Computed values

Formula & Case & Functional & Remark & Coverage-induced change in adsorption energy from the clean surface (positive if weaker) [eV] \\
\hline
NH$_{2}$NH on acac-precovered Ru(0001) (1.9 acac/nm²) & 1.59 nm² cell, acac: acetylacetonate & RPBE//rev-vdW-DF2 & the same calculation in rev-vdW-DF2 missed its lab check on clean surfaces; the clean surface's cell may differ in width & 0.45 \\
atomic H adsorbed on Mo(110) precovered with 2.9 (CH3)3CN per nm² & 1.75 nm² cell & RPBE//rev-vdW-DF2 & the same calculation in rev-vdW-DF2 missed its lab check on clean surfaces; the clean surface's cell may differ in width & -0.02 \\